Simulation summary

Task: estimate the a collision-limit estimate on PBE0-D3(BJ) result for the gas-phase reaction SiH3(OEt) → SiH3 + OEt (remark: not checked against measurements).
Answer: log10 of the upper limit to the high-pressure-limit rate constant (s⁻¹) at 200 °C -28.4, log10 of the upper limit to the high-pressure-limit rate constant (s⁻¹) at 300 °C -20.1 and log10 of the upper limit to the high-pressure-limit rate constant (s⁻¹) at 400 °C -14.3

Q: What does r2SCAN on r2SCAN+rVV10 geometries give for the reaction Si-CH3 + HCl → Si-Cl + CH4 of one molecule with one Si-CH3 bond in organosilicate glass (SiCOH) with CH3/Si = 2/3 (Si<sub>27</sub>C<sub>18</sub>O<sub>45</sub>H<sub>54</sub> model) (representative scissile bond of 1.84 Å, attacked Si center bearing 3 O and 1 C, departing C bearing 3 H and 1 Si, angled 111°, 111° and 111° from that bond) (remark: barely checked against measurements; the glass is a bond-switching model; probably about 0.2 eV too low, to judge by coupled cluster on molecules)?
A: The relative TS energy ΔE<sub>TS</sub> (w.r.t. the gas-phase reactant and guest-free glass) is 1.92 eV and the reaction barrier measured from the molecule's most stable state beside the bond is 1.94 eV.

Task: estimate the ωB97M-V//ωB97X-D3(BJ) result for gaseous Bi(NMe2) (name: (dimethylamido)bismuth) (remark: a ground state's spin is unsure; spin-contaminated).
Answer: bismuth 6p content of the orbital vacated by vertical electron removal 56 %, nitrogen 2p content of the orbital vacated by vertical electron removal 35 %, hydrogen 1s content of the orbital vacated by vertical electron removal 7 % and √⟨r²⟩ of the orbital emptied upon vertical ionization 2.0 Å

Task: estimate the r2SCAN+rVV10 result for a surface O atom (bonded to S of the adsorbate; accepting an H bond from O; 0.9 Å above the adsorbate-free surface's top heavy atom) beside reacted SOCl2 (split into ClO2S (with O from the slab, on Hf) and Cl (on Hf)) on amorphous HfO2 with 6.7 OH per nm² (coverage 0.84 per nm²) (remark: one small patch, and a learned potential made the glass; other products may be lower).
Answer: O(surface)-S(adsorbate) bond distance 1.47 Å and d(H···A) of the H-bond accepted from O 1.55 Å

Task: estimate the ωB97M-V without VV10//ωB97X-D3(BJ) result for gaseous SnMeEt (name: ethyl(methyl)tin) (remark: not checked against measurements).
Answer: static isotropic electronic polarizability α<sub>iso</sub> 13.1 Å³

Q: What does rev-vdW-DF2 give for HNEtMe adsorbed on bare C54-TiSi2(001) (adsorbed without dissociation, 0.64/nm²) (remark: the thin slab distorts; the surface is metastable, as it has a lower form)?
A: The shortest N-Ti bond length between adsorbate and surface is 2.32 Å.

Q: What does PBEsol on HSE06 geometries give for the model's only O atom bonded to two Si and one Al in the amorphous Al2SiO5 in a stack of Al<sub>2</sub>SiO<sub>5</sub>/GaN(0001) (remark: atoms' shifts narrowly missed their lab check; one small model of the interface)?
A: The initial-state O 1s chemical shift referenced to the mean peak position inside the amorphous Al<sub>2</sub>SiO<sub>5</sub> layer is 0.02 eV.

Task: estimate the DFT (r2SCAN) result for an O atom (bonded to 2 In and 1 Ga; 2.75 Å from the defect) at interstitial H (charge -1; as a hydroxyl; nearest metals Ga at 2.4 Å, In at 2.6 Å, In at 2.7 Å, In at 3.2 Å and In at 3.2 Å) in amorphous multicomponent oxide with In, Ga and Zn cations in a mole ratio of 2:2:1 (remark: such values missed their lab check; a learned potential made the glass; metals trap two of the electrons, and in HSE06 such forms are almost never as stable as charge +1; includes a lasting rearrangement of the glass).
Answer: ¹⁷O quadrupolar coupling constant C_Q 4.24 MHz and electric field gradient asymmetry parameter 0.30

Q: What does ωB97M-V//ωB97X-D3(BJ) give for gaseous SiH2Br2 (name: dibromosilane)?
A: The Si 3p character of the excess-electron orbital in the relaxed anion is 42 %, the Br 4p character of the excess-electron orbital in the relaxed anion is 35 %, the Si 3s character of the excess-electron orbital in the relaxed anion is 18 % and the rms radius of the added electron's orbital at the anion equilibrium geometry is 2.2 Å.

Q: What does transition-state theory on rev-vdW-DF2//r2SCAN+rVV10 give for the reaction N-H* + SiMe2Cl2 → N-SiMe2Cl* + HCl (SiMe2Cl2 = dichlorodimethylsilane) on NH<sub>2</sub>/NH-terminated amorphous Si<sub>3</sub>N<sub>4</sub> (4.3 NH<sub>2</sub>/nm², 4.3 NH/nm²) (1.16 nm² supercell, gas pressure 10 Pa) (remark: not checked against measurements; its edge-sharing tetrahedra may be unusually reactive; one patch of a glass that a learned potential made; other bonds change too; the adsorbed by-product has given its proton to another atom; the slab has a lower form)?
A: The Arrhenius activation energy for desorption of the gaseous product at 250 °C is 0.80 eV and the log10 of the first-order rate constant for desorption of the gaseous product in s⁻¹ at 250 °C is 8.2.

Task: estimate the DFT (r2SCAN) result for interstitial C in CoSi in P213 (most stable site, C next to 2 Si and 3 Co, C taken from CH4 with release of H2) (remark: not checked against measurements).
Answer: solution energy without ZPE correction 5.76 eV and zero-point-corrected energy of solution ΔE<sub>sol</sub> 5.22 eV

Task: estimate the DFT (r2SCAN) result for an In atom (bonded to 6 O; 2.87 Å from the defect) at interstitial H (charge +1; as a hydroxyl; nearest metals In at 2.9 Å, In at 2.9 Å, In at 2.9 Å, In at 3.1 Å and In at 3.1 Å) in a-In<sub>2</sub>O<sub>3</sub> (remark: not checked against measurements; a learned potential made the glass; without the cell's charged background, about 0.2 eV higher per unit of positive charge; with the core hole its sign may differ).
Answer: initial-state indium 1s core-electron binding energy minus its mean value in the film without defects 0.23 eV and initial-state In 1s core-level shift (CLS) from the same atom's binding energy in the pristine structure 0.11 eV

Task: estimate the hybrid DFT (HSE06) result for an O vacancy (charge +1; the missing O was bonded to 2 Ga and 1 Zn; nearest metals Ga at 1.6 Å, Zn at 2.0 Å, Ga at 2.5 Å, Ga at 2.8 Å and Ga at 3.2 Å) in amorphous ternary oxide containing gallium and zinc in a mole ratio of 5 to 1 (remark: not checked against measurements; a learned potential made the glass).
Answer: ΔE vs. the mean of the q+1 and q−1 charge states (state q never stable if ΔE > 0) 0.79 eV

Task: estimate the LAK on r2SCAN geometries result for an H atom (neighbours Ga at 1.83 Å (which has 4 O), In at 1.88 Å (4 O); nearest O at 2.47 and 2.67 Å) at an O vacancy holding one H (charge -1; as H on metal; the missing O was bonded to 2 In and 1 Ga; nearest metals Ga at 1.8 Å, In at 1.8 Å, In at 2.0 Å, Ga at 3.2 Å and Ga at 3.2 Å) in amorphous multicomponent oxide with In, Ga and Zn cations in a mole ratio of 1:3:2 (remark: such values missed their lab check, which had only other elements; a learned potential made the glass; it may ionize in a larger cell; metals trap two of the electrons, and in HSE06 such forms are almost never as stable as charge +1).
Answer: C_Q (e²qQ/h) of ²H 0.038 MHz and electric field gradient asymmetry parameter 0.86

Task: estimate the LAK on r2SCAN geometries result for an O atom (neighbours Zn at 2.02 Å (which has 4 O), In at 2.11 Å (4 O), In at 2.24 Å (6 O), In at 2.30 Å (6 O); 5.44 Å from the defect) at an O vacancy (charge +1; the missing O was bonded to 2 In, 1 Ga and 1 Zn; nearest metals In at 2.4 Å, In at 2.4 Å, Zn at 2.5 Å, Ga at 2.7 Å and Ga at 3.2 Å) in amorphous multicomponent oxide with In, Ga and Zn cations in a mole ratio of 2:1:3 (remark: not checked against measurements; a learned potential made the glass; it may ionize in a larger cell; this form is never the stable one in HSE06).
Answer: ¹⁷O a<sub>iso</sub> -59.8 MHz, principal ¹⁷O hyperfine coupling constant of smallest magnitude -48.0 MHz, intermediate-magnitude principal value of the ¹⁷O hyperfine tensor -48.2 MHz and ¹⁷O hyperfine coupling A<sub>zz</sub> (largest-magnitude principal value) -83.1 MHz

Task: estimate the r2SCAN+rVV10 result for an isolated Fe adatom on free-standing graphene containing a Stone-Wales defect (at its final position after adsorption) (remark: this method missed its lab check).
Answer: magnitude of z relative to the sheet midplane 1.75 Å